Relaxed structures from a DFT study of interstitial Be at the Ga core of the 90° Shockley partial in GaSb (F-43m)

They can include metastable forms and reference structures, such as a clean host or a free molecule. Learned potentials proposed many of the starting structures, and made any amorphous part.

The defect in the dipole's cell (BeGa288Sb288, charge +2), relaxed in r2SCAN:
577
Lattice="21.2393 -21.3152 0.0118 23.7565 21.3152 -0.032 0 0 17.3492" pbc="T T T"
Ga 24.58 -17.303 0.009
Sb 16.97 -14.638 0.008
Sb 24.481 -14.647 0.005
Ga 19.478 -13.748 0.011
Ga 26.936 -13.694 0.02
Sb 11.881 -11.1 0.017
Sb 19.443 -11.087 0.012
Sb 26.913 -11.059 0.011
Ga 21.95 -10.203 0.011
Ga 29.407 -10.198 0.001
Sb 29.427 -7.558 0.009
Sb 21.986 -7.544 0.016
Ga 16.986 -6.654 0.008
Ga 24.492 -6.652 0.013
Ga 31.92 -6.701 0.028
Ga 9.312 -6.615 0.007
Sb 31.968 -4.052 0.023
Sb 17.112 -3.991 0.011
Sb 24.615 -3.992 0.015
Sb 9.233 -3.942 0.001
Ga 4.158 -3.097 0.005
Ga 19.665 -3.111 0.014
Ga 27.127 -3.099 0.005
Sb 20.036 -0.465 0.029
Sb 3.836 -0.435 0.026
Ga 8.697 0.487 -0.004
Ga 22.545 0.462 0
Sb 22.863 3.109 0.015
Sb 38.347 3.062 0.002
Sb 15.514 3.241 0.028
Ga 25.388 4.016 0.008
Ga 40.841 4.018 -0.016
Ga 17.997 4.065 0.022
Sb 33.097 6.601 0.023
Sb 18.074 6.694 0.024
Sb 25.505 6.672 0.006
Ga 35.626 7.519 -0.009
Ga 13.137 7.57 0.001
Ga 20.56 7.572 0.01
Ga 28.027 7.552 0.005
Sb 13.128 10.191 -0.001
Sb 20.58 10.217 0.01
Sb 28.067 10.217 -0.002
Ga 15.614 11.05 0.038
Ga 23.068 11.114 -0.004
Ga 30.585 11.101 0.008
Sb 23.03 13.769 -0.011
Sb 30.564 13.775 -0.012
Ga 18.058 14.575 -0.011
Ga 25.523 14.662 -0.017
Sb 25.419 17.32 -0.03
Ga 20.404 18.182 -0.02
Ga 33.073 3.908 0.071
Sb 15.586 13.684 0.075
Ga 34.468 -3.263 0.193
Ga 14.965 0.684 0.405
Sb 34.987 -0.684 0.696
Ga 12.685 0.643 1.42
Sb 37.624 -0.661 1.912
Sb 13.24 -3.865 2.016
Ga 13.177 -6.556 2.101
Sb 31.108 -0.501 2.129
Ga 26.292 0.462 2.104
Ga 42.527 0.473 2.117
Sb 11.882 3.136 2.064
Ga 7.021 4.066 2.125
Ga 9.418 7.582 2.11
Sb 21.658 17.291 2.144
Ga 24.127 18.198 2.134
Sb 23.8 20.858 2.116
Sb 18.383 -18.194 2.17
Ga 20.868 -17.292 2.172
Sb 20.747 -14.64 2.173
Sb 28.187 -14.614 2.154
Ga 15.653 -13.798 2.178
Ga 23.237 -13.751 2.171
Sb 15.651 -11.111 2.175
Sb 23.198 -11.097 2.174
Sb 30.63 -11.105 2.154
Ga 33.126 -10.284 2.175
Ga 10.622 -10.166 2.188
Ga 18.173 -10.21 2.183
Ga 25.683 -10.192 2.182
Sb 33.115 -7.66 2.176
Sb 10.638 -7.466 2.172
Sb 18.214 -7.537 2.195
Sb 25.714 -7.544 2.181
Ga 20.741 -6.658 2.186
Ga 28.211 -6.674 2.178
Sb 5.466 -3.963 2.181
Sb 20.87 -3.995 2.198
Sb 28.306 -4.019 2.176
Ga 38.005 -3.275 2.168
Ga 30.801 -3.158 2.196
Ga 15.868 -3.052 2.159
Ga 23.397 -3.089 2.179
Ga 7.974 -3.017 2.206
Sb 23.742 -0.442 2.166
Ga 5.115 0.464 2.196
Ga 18.93 0.452 2.224
Sb 4.593 3.101 2.155
Sb 19.15 3.106 2.191
Sb 26.638 3.108 2.164
Ga 36.931 3.858 2.164
Ga 21.648 4.008 2.183
Ga 29.21 3.969 2.167
Ga 14.284 4.154 2.163
Sb 29.297 6.643 2.165
Sb 36.882 6.567 2.153
Sb 21.768 6.661 2.179
Sb 14.357 6.76 2.19
Ga 31.841 7.503 2.205
Ga 16.852 7.567 2.192
Ga 24.267 7.566 2.174
Sb 16.859 10.196 2.2
Sb 24.308 10.225 2.168
Sb 31.869 10.2 2.175
Ga 19.336 11.091 2.178
Ga 26.813 11.119 2.164
Sb 19.295 13.736 2.172
Sb 26.793 13.782 2.155
Ga 21.769 14.639 2.159
Ga 29.301 14.685 2.159
Ga 35.589 -6.816 2.284
Sb 16.445 -0.441 2.276
Sb 7.725 -0.345 2.321
Sb 34.287 3.007 2.293
Sb 35.561 -4.186 2.381
Ga 33.553 0.441 2.616
Sb 12.695 -0.404 3.921
Ga 12.079 -2.997 4.239
Sb 41.227 -0.467 4.217
Ga 29.879 0.448 4.248
Ga 38.652 0.45 4.189
Sb 22.119 -18.203 4.335
Ga 24.589 -17.299 4.331
Sb 16.965 -14.652 4.339
Sb 24.476 -14.652 4.337
Ga 19.474 -13.759 4.337
Ga 26.95 -13.758 4.333
Sb 11.881 -11.109 4.35
Sb 19.443 -11.099 4.343
Sb 26.904 -11.115 4.34
Ga 29.391 -10.266 4.334
Ga 14.392 -10.162 4.332
Ga 21.95 -10.212 4.341
Sb 21.989 -7.554 4.346
Sb 29.385 -7.632 4.342
Sb 14.412 -7.467 4.31
Ga 31.883 -6.853 4.346
Ga 24.488 -6.648 4.344
Ga 9.386 -6.508 4.347
Sb 31.883 -4.237 4.339
Sb 24.611 -3.995 4.342
Sb 9.413 -3.796 4.34
Ga 4.114 -3.115 4.331
Ga 27.118 -3.106 4.339
Sb 3.77 -0.455 4.292
Sb 27.392 -0.453 4.314
Ga 1.255 0.462 4.294
Sb 15.439 3.097 4.301
Sb 38.314 3.093 4.314
Sb 8.203 3.228 4.319
Ga 25.394 4.009 4.335
Ga 40.835 4.004 4.299
Ga 10.663 4.117 4.25
Sb 10.658 6.739 4.269
Sb 25.516 6.672 4.335
Ga 20.529 7.536 4.345
Ga 35.628 7.505 4.332
Ga 28.04 7.561 4.329
Sb 20.562 10.186 4.34
Sb 28.088 10.234 4.327
Ga 23.049 11.094 4.337
Ga 30.611 11.139 4.333
Sb 23.013 13.749 4.328
Sb 30.62 13.829 4.32
Ga 18.056 14.595 4.35
Ga 25.503 14.641 4.319
Sb 25.387 17.297 4.306
Ga 20.41 18.198 4.306
Ga 16.959 -6.615 4.361
Sb 39.219 -4.074 4.361
Sb 17.055 -3.943 4.377
Ga 19.629 -3.087 4.364
Sb 20.012 -0.442 4.44
Ga 15.174 0.428 4.413
Ga 22.558 0.458 4.374
Sb 22.864 3.109 4.35
Sb 30.437 3.063 4.362
Ga 17.925 3.989 4.354
Sb 18.039 6.64 4.356
Sb 33.092 6.592 4.405
Ga 13.129 7.607 4.351
Sb 13.121 10.225 4.354
Ga 15.622 11.034 4.376
Sb 15.605 13.659 4.414
Ga 34.293 -3.294 4.548
Ga 33.058 3.896 4.468
Ga 8.803 0.661 4.627
Sb 33.806 -0.7 5.071
Ga 11.066 0.641 5.7
Sb 31.157 -0.672 6.267
Sb 37.672 -0.508 6.426
Ga 42.474 0.454 6.392
Sb 11.815 3.123 6.396
Sb 23.775 20.861 6.412
Sb 18.35 -18.206 6.502
Ga 20.842 -17.303 6.499
Sb 20.73 -14.649 6.508
Sb 28.178 -14.606 6.518
Ga 23.222 -13.76 6.503
Ga 15.701 -13.744 6.508
Sb 15.672 -11.072 6.496
Sb 23.185 -11.106 6.511
Sb 30.634 -11.119 6.506
Ga 33.117 -10.258 6.536
Ga 10.622 -10.177 6.518
Ga 18.194 -10.199 6.511
Ga 25.67 -10.206 6.499
Sb 25.695 -7.561 6.511
Sb 33.111 -7.632 6.542
Sb 10.633 -7.479 6.512
Sb 18.232 -7.536 6.511
Ga 20.755 -6.658 6.515
Ga 28.192 -6.714 6.509
Ga 13.168 -6.565 6.501
Sb 28.258 -4.07 6.512
Sb 5.42 -4.013 6.491
Sb 20.885 -4.001 6.515
Sb 13.217 -3.871 6.498
Ga 30.746 -3.272 6.486
Ga 37.965 -3.173 6.509
Ga 7.912 -3.064 6.475
Ga 23.411 -3.097 6.515
Sb 23.767 -0.451 6.529
Sb 7.322 -0.445 6.514
Ga 4.842 0.456 6.507
Ga 26.273 0.479 6.504
Sb 4.571 3.115 6.491
Sb 19.115 3.093 6.532
Sb 26.62 3.122 6.512
Ga 14.291 4.011 6.474
Ga 21.634 3.992 6.518
Ga 29.171 4.005 6.501
Ga 37.039 3.986 6.523
Ga 7.006 4.079 6.493
Sb 21.756 6.65 6.514
Sb 14.331 6.655 6.498
Sb 29.282 6.668 6.507
Sb 36.95 6.654 6.498
Ga 16.82 7.527 6.522
Ga 24.262 7.546 6.505
Ga 31.819 7.54 6.54
Ga 9.425 7.557 6.463
Sb 16.842 10.165 6.543
Sb 24.299 10.205 6.502
Sb 31.859 10.221 6.511
Ga 19.326 11.056 6.509
Ga 26.805 11.091 6.496
Sb 19.297 13.7 6.503
Sb 26.771 13.753 6.486
Ga 21.761 14.638 6.493
Ga 29.276 14.642 6.48
Sb 21.65 17.295 6.481
Ga 24.119 18.201 6.471
Ga 35.597 -6.807 6.588
Ga 15.814 -3.029 6.57
Ga 18.711 0.451 6.599
Sb 34.521 3.059 6.636
Sb 35.57 -4.177 6.654
Sb 16.113 -0.372 6.74
Ga 35.245 0.488 6.945
Sb 11.041 -0.419 8.232
Ga 38.907 0.433 8.547
Sb 14.446 -7.518 8.647
Ga 11.698 -3.02 8.56
Sb 27.56 -0.458 8.605
Sb 41.39 -0.47 8.612
Ga 30.145 0.449 8.55
Sb 8.2 3.101 8.644
Sb 30.474 3.091 8.641
Ga 10.609 4.05 8.553
Sb 10.65 6.681 8.639
Sb 25.391 17.3 8.643
Sb 22.095 -18.205 8.668
Ga 24.561 -17.294 8.657
Sb 16.97 -14.639 8.681
Sb 24.471 -14.641 8.671
Ga 19.478 -13.749 8.683
Ga 26.928 -13.689 8.654
Sb 11.882 -11.103 8.69
Sb 19.443 -11.088 8.685
Sb 26.91 -11.056 8.671
Ga 14.404 -10.2 8.672
Ga 21.95 -10.204 8.682
Ga 29.409 -10.209 8.664
Sb 29.429 -7.565 8.679
Sb 21.986 -7.545 8.689
Ga 16.986 -6.655 8.685
Ga 24.492 -6.652 8.685
Ga 31.919 -6.702 8.699
Ga 9.298 -6.64 8.678
Sb 31.97 -4.052 8.697
Sb 39.208 -4.106 8.655
Sb 9.201 -3.971 8.665
Sb 17.112 -3.992 8.684
Sb 24.616 -3.993 8.687
Ga 4.125 -3.121 8.666
Ga 19.666 -3.111 8.691
Ga 27.127 -3.098 8.677
Sb 3.687 -0.47 8.674
Sb 20.036 -0.465 8.691
Ga 1.167 0.45 8.657
Ga 8.545 0.431 8.656
Ga 22.546 0.461 8.673
Sb 22.861 3.106 8.685
Sb 38.347 3.059 8.676
Sb 15.487 3.243 8.704
Ga 33.075 3.907 8.745
Ga 25.386 4.013 8.68
Ga 40.841 4.016 8.657
Ga 17.991 4.059 8.707
Sb 33.098 6.601 8.697
Sb 18.061 6.688 8.696
Sb 25.502 6.668 8.679
Ga 13.13 7.543 8.663
Ga 28.025 7.545 8.679
Ga 35.628 7.517 8.666
Ga 20.552 7.563 8.685
Sb 13.122 10.171 8.674
Sb 20.57 10.207 8.684
Sb 28.061 10.208 8.672
Ga 15.607 11.04 8.711
Ga 23.058 11.102 8.671
Ga 30.579 11.088 8.682
Sb 23.015 13.756 8.663
Sb 30.55 13.758 8.66
Ga 18.054 14.569 8.663
Ga 25.506 14.644 8.655
Ga 20.402 18.179 8.653
Sb 15.583 13.675 8.75
Ga 34.47 -3.263 8.867
Ga 15.088 0.669 9.025
Sb 34.992 -0.684 9.37
Ga 12.768 0.594 9.985
Sb 37.63 -0.661 10.589
Sb 13.224 -3.862 10.689
Ga 6.956 4.118 10.744
Sb 18.379 -18.195 10.846
Ga 20.864 -17.291 10.845
Sb 20.745 -14.64 10.847
Sb 28.156 -14.576 10.811
Ga 23.233 -13.748 10.842
Sb 15.652 -11.112 10.846
Sb 23.196 -11.095 10.847
Sb 30.625 -11.101 10.83
Ga 33.123 -10.284 10.843
Ga 25.682 -10.194 10.849
Sb 33.114 -7.661 10.848
Sb 10.635 -7.478 10.84
Ga 28.21 -6.674 10.845
Ga 13.172 -6.563 10.778
Sb 28.307 -4.018 10.846
Ga 38.006 -3.276 10.843
Ga 15.867 -3.074 10.84
Sb 31.109 -0.5 10.802
Sb 23.741 -0.444 10.841
Ga 4.906 0.462 10.823
Ga 26.291 0.461 10.778
Ga 42.509 0.47 10.804
Sb 4.546 3.115 10.817
Sb 11.823 3.132 10.76
Sb 26.64 3.107 10.836
Ga 36.933 3.856 10.839
Ga 29.211 3.967 10.84
Sb 29.296 6.641 10.839
Sb 36.884 6.565 10.828
Ga 9.399 7.587 10.78
Ga 24.267 7.561 10.848
Sb 24.301 10.218 10.843
Sb 31.867 10.195 10.849
Ga 26.806 11.106 10.838
Sb 19.287 13.726 10.848
Sb 26.775 13.767 10.829
Ga 21.761 14.63 10.835
Ga 29.281 14.657 10.829
Sb 21.649 17.284 10.821
Ga 24.116 18.192 10.813
Sb 23.773 20.852 10.814
Ga 15.655 -13.801 10.851
Ga 10.623 -10.178 10.862
Ga 18.175 -10.213 10.858
Sb 18.216 -7.54 10.869
Sb 25.715 -7.545 10.852
Ga 20.744 -6.661 10.861
Sb 5.421 -3.994 10.851
Sb 20.874 -3.998 10.871
Ga 30.801 -3.157 10.868
Ga 7.926 -3.075 10.865
Ga 23.401 -3.092 10.853
Sb 16.472 -0.459 10.947
Sb 7.442 -0.423 10.868
Ga 18.96 0.453 10.898
Sb 19.161 3.105 10.866
Ga 21.66 4.008 10.857
Ga 14.308 4.113 10.888
Sb 14.329 6.733 10.868
Sb 21.767 6.659 10.853
Ga 16.838 7.545 10.867
Ga 31.842 7.499 10.879
Sb 16.846 10.18 10.875
Ga 19.326 11.078 10.853
Ga 35.589 -6.817 10.958
Sb 34.288 3.008 10.967
Sb 35.562 -4.187 11.055
Ga 33.555 0.441 11.288
Ga 10.812 1.151 12.426
Sb 12.835 -0.516 12.722
Ga 12.037 -3.107 12.945
Sb 41.226 -0.466 12.91
Ga 29.879 0.447 12.922
Ga 38.651 0.45 12.872
Sb 22.112 -18.202 13.014
Ga 24.578 -17.291 13.012
Sb 16.967 -14.653 13.015
Sb 24.467 -14.646 13.014
Ga 19.477 -13.761 13.015
Ga 26.936 -13.746 13.012
Sb 11.882 -11.113 13.025
Sb 19.446 -11.101 13.019
Sb 26.899 -11.106 13.015
Ga 29.384 -10.252 13.005
Ga 14.394 -10.171 13.004
Ga 21.952 -10.214 13.018
Sb 21.991 -7.556 13.022
Sb 29.382 -7.621 13.014
Sb 14.415 -7.475 12.982
Ga 31.882 -6.85 13.017
Ga 24.492 -6.654 13.019
Ga 16.962 -6.622 13.036
Ga 9.379 -6.539 13.014
Sb 31.883 -4.235 13.012
Sb 39.219 -4.074 13.038
Sb 24.614 -3.999 13.017
Sb 9.378 -3.821 13.003
Ga 4.109 -3.117 13.013
Ga 19.637 -3.089 13.037
Ga 27.119 -3.107 13.011
Sb 3.747 -0.456 13.004
Sb 27.392 -0.454 12.988
Ga 1.235 0.462 12.993
Ga 8.443 0.772 12.995
Sb 15.481 3.129 13.018
Sb 22.874 3.108 13.024
Sb 30.437 3.063 13.037
Sb 38.316 3.093 12.992
Sb 8.092 3.372 12.989
Ga 17.976 4.008 13.038
Ga 25.402 4.008 13.008
Ga 40.837 4.003 12.976
Ga 10.593 4.199 13.011
Sb 18.048 6.652 13.034
Sb 25.518 6.671 13.01
Sb 10.651 6.805 12.967
Ga 20.539 7.543 13.02
Ga 35.628 7.501 13.008
Ga 13.142 7.624 13.034
Ga 28.041 7.559 13.004
Sb 13.12 10.239 13.027
Sb 20.564 10.19 13.016
Sb 28.086 10.231 13.001
Ga 23.051 11.096 13.013
Ga 30.609 11.132 13.008
Sb 23.012 13.75 13.005
Sb 30.61 13.821 12.992
Ga 18.057 14.596 13.026
Ga 25.502 14.641 12.997
Sb 25.382 17.297 12.984
Ga 20.41 18.199 12.985
Sb 17.063 -3.947 13.056
Sb 20.012 -0.444 13.126
Ga 15.324 0.48 13.113
Ga 22.561 0.458 13.05
Ga 33.058 3.895 13.143
Sb 33.092 6.59 13.08
Ga 15.625 11.037 13.053
Sb 15.606 13.661 13.089
Ga 34.293 -3.292 13.222
Sb 33.805 -0.698 13.744
Be 11.88 0.667 14.787
Sb 31.156 -0.672 14.942
Sb 37.667 -0.506 15.105
Ga 42.486 0.458 15.085
Sb 11.831 3.082 15.068
Sb 23.795 20.867 15.123
Sb 18.355 -18.204 15.182
Ga 20.849 -17.304 15.184
Sb 20.733 -14.649 15.189
Sb 28.169 -14.567 15.207
Ga 23.225 -13.761 15.19
Ga 15.702 -13.746 15.183
Sb 15.674 -11.076 15.17
Sb 23.186 -11.107 15.191
Sb 30.628 -11.083 15.181
Ga 10.622 -10.179 15.193
Ga 18.195 -10.201 15.186
Ga 25.672 -10.211 15.185
Ga 33.119 -10.245 15.212
Sb 25.696 -7.564 15.19
Sb 33.111 -7.622 15.215
Sb 10.633 -7.48 15.189
Sb 18.234 -7.539 15.187
Ga 20.758 -6.66 15.189
Ga 28.191 -6.711 15.185
Ga 13.175 -6.592 15.179
Sb 28.257 -4.068 15.187
Sb 5.441 -3.985 15.17
Sb 20.888 -4.002 15.191
Sb 13.234 -3.904 15.19
Ga 30.746 -3.273 15.161
Ga 37.964 -3.17 15.185
Ga 7.946 -3.055 15.153
Ga 23.414 -3.098 15.189
Ga 15.825 -3.02 15.242
Sb 23.766 -0.452 15.206
Sb 7.496 -0.394 15.164
Ga 4.955 0.467 15.157
Ga 26.273 0.478 15.179
Sb 4.568 3.117 15.171
Sb 19.142 3.093 15.214
Sb 26.621 3.121 15.189
Ga 14.304 4.044 15.175
Ga 21.653 3.996 15.192
Ga 29.171 4.005 15.177
Ga 37.038 3.986 15.199
Ga 6.976 4.127 15.245
Sb 14.336 6.68 15.182
Sb 21.765 6.655 15.189
Sb 29.282 6.668 15.183
Sb 36.949 6.654 15.175
Ga 16.832 7.534 15.205
Ga 31.818 7.54 15.216
Ga 9.411 7.603 15.166
Ga 24.269 7.553 15.179
Sb 16.846 10.172 15.219
Sb 24.307 10.214 15.177
Sb 31.859 10.221 15.187
Ga 19.331 11.061 15.186
Ga 26.814 11.103 15.171
Sb 19.302 13.705 15.179
Sb 26.785 13.768 15.162
Ga 21.765 14.643 15.171
Ga 29.292 14.663 15.159
Sb 21.657 17.3 15.159
Ga 24.127 18.206 15.154
Ga 35.599 -6.802 15.263
Sb 35.57 -4.173 15.328
Ga 18.711 0.452 15.29
Sb 34.519 3.06 15.312
Sb 16.106 -0.36 15.478
Ga 35.241 0.488 15.621
Sb 11.189 -0.392 16.859
Ga 11.738 -3.001 17.241
Ga 30.145 0.448 17.225
Ga 38.902 0.436 17.224
Ga 14.406 -10.207 17.347
Sb 14.451 -7.53 17.327
Sb 39.21 -4.102 17.329
Sb 27.56 -0.459 17.281
Sb 41.385 -0.469 17.29
Ga 1.267 0.457 17.339
Sb 8.267 3.138 17.326
Sb 30.473 3.091 17.317
Ga 10.698 4.073 17.271
Sb 10.663 6.702 17.297
Sb 22.112 -18.206 17.351
